Calculations on MoPt in P4/mmm with DFT-r2SCAN yield a mass density of 15.95 g/cm³, an energy relative to competing phases of 72 meV/atom, an atomization energy per atom of 5.93 eV atom⁻¹ and a density of states at the Fermi level of 0.88 per eV per atom. When MoPt (phase not stated) is measured, the density is 15.7 g/cm³ (approximate).
Calculations on CoRh₉ in C2/m with DFT-PBE yield a mass density of 11.85 g/cm³, an energy relative to competing phases of 19 meV/atom, an atomization energy per atom of 5.64 eV atom⁻¹ and a density of states at the Fermi level of 1.31 per eV per atom.
With r2SCAN+U, we obtain for MgVO₃ in Cmcm a mass density of 2.95 g/cm³ and an energy relative to competing phases of -1 meV/atom.
Calculations on Lu₂CoHfO₆ in P2₁/c with r2SCAN+U yield a mass density of 9.53 g/cm³ and an energy relative to competing phases of 59 meV/atom.